- low-density amorphous InGaZnO4 (5.53 g/cm³), O atom (bonded to 2 In and 1 Ga; 2.93 Å from the defect) at an O vacancy (charge +2; the missing O was bonded to 1 In and 3 Zn; nearest metals Zn at 2.1 Å, In at 2.2 Å, Zn at 2.7 Å, Zn at 2.8 Å and Ga at 3.3 Å): r²SCAN (remark: not checked against measurements; a learned potential made the glass; without the cell's charged background, about 0.2 eV higher per unit of positive charge; with the core hole its sign may differ) initial-state O 1s binding-energy shift (relative to its element's mean in the defect-free film) 0.43 eV, initial-state O 1s binding-energy shift (relative to the same atom without the defect) 0.14 eV